Computed values

We ran HSE03 on Au₄Ag₂ZnCd [I4/mmm] (uniaxially strained by +1% along [110]) and found that its calculated E_gap is 0.00 eV. When Pd₂Zn₃ [R-3m] is calculated with HISS, the calculated E_gap is 0.00 eV. When Sr₂SSe [P4/mmm] is calculated with RS-DDH, the calculated E_gap is 3.63 eV. We ran r²SCAN0 on Mg₄SSe₂Te [C2/m] and found that its calculated E_gap is 2.85 eV. When ZnSb₂Te [R3m] is calculated with HISS+SOC, the calculated E_gap is 0.18 eV. We ran DFT-LDA on LaAu₂AgAl₂ [P-3m1] and found that its calculated E_gap is 0.00 eV. When Mg₂Sc₂Pt₄B [I4/mmm] is calculated with HSE06 hybrid DFT, the calculated E_gap is 0.00 eV. When Mg2TeS [P-4m2] is calculated with DFT (PBEsol), the calculated E_gap is 1.59 eV.